First-principles data

We ran GGA-PBEsol on Mg2LiSc3In2 (space group P-4m2, #115) and found that its calculated bandgap is 0.00 eV.